Formula & Space group & Functional & Result \\
\hline
Au3 Sb2 Te2 & P-1 & r2SCAN+rVV10 & plasma frequency 4.03 eV; rms Fermi velocity 7.55 ×10⁵ m/s; resistivity times mean free path 24.5 ×10⁻¹⁶ Ω m²; lowest plasma frequency 2.41 eV; highest plasma frequency 5.79 eV; resistivity times mean free path along best axis 12.9 ×10⁻¹⁶ Ω m² \\
F6 Hg1 Li1 Rh1 & P-31c & r2SCAN shifted to the HSE06 gap & onset of direct absorption at 1 per μm 3.66 eV; theoretical onset above band gap 0.08 eV; onset of direct absorption at 10 per μm 3.75 eV; direct absorption at 589 nm 0.00 per μm; efficiency of an ideal solar cell 0.5 μm thick by direct absorption 0.7 % \\
Pd1 Sb2 Sc6 & P-62m & r2SCAN & net spin moment (with spin-orbit coupling) 4.54 μB per formula unit \\
Rb3BaMg2H9 & P-3m1 & r2SCAN with spin–orbit coupling & r2SCAN gap with the coupling 2.83 eV \\
C3 Hf2 V2 & C2/m & r2SCAN & elastic constant (C46) -17.8 GPa \\
Fe1 Ga1 Ru2 & Fm-3m & r2SCAN & permittivity at 633 nm (ε1) 0.51; permittivity at 633 nm (ε2) 34 \\
O8 Ru2 Sr1 & C2/c & r2SCAN & states at the Fermi level 0.53 per eV per atom \\
Br2 Cl1 Sr1 Tl1 & Cmcm & r2SCAN+rVV10 & distance to the next valence band 0.27 eV \\
La8 O1 P3 Se4 & R-3m & r2SCAN+rVV10 & volume 26.5 Å³/atom \\
Fe2 Nb1 O24 P6 Ti3 & P1 & r2SCAN+U & bulk over shear modulus 3.43; longitudinal sound speed 7.50 km/s; transverse sound speed 3.44 km/s; mean sound speed 3.87 km/s; Debye temperature 496 K; minimum lattice thermal conductivity 1.5 W/(m K) \\
Li3 S6 Sc1 Ti2 & P-1 & r2SCAN & mean electron effective mass 1.20 m_e \\
orthorhombic beta-NaVO(PO$_{4}$) & - & r2SCAN+U & largest spin moment within a sphere 0.73 μB; best other order less best altermagnet -3.3 meV per magnetic atom \\
F7 K2 Rb1 Zr1 & Cm & r2SCAN & distance to the next valence band 0.00 eV \\
Na2(NH3)3BC3N3 & Cmc21 & r2SCAN+rVV10 & electrons per atom (filled shells, H 1s) 0.5; band centre from the valence band top (filled shells, H 1s) -8.08 eV \\
Br1 P1 Sr1 Zn1 & R-3m & r2SCAN+rVV10 & electron mass (in the ab plane) 0.14 m_e \\
As1 Mg1 Pd14 & Amm2 & r2SCAN & mean Bader basin volume (Mg) 5.2 Å³; mean Bader basin volume (Pd) 15.7 Å³; mean Bader basin volume (As) 15.5 Å³ \\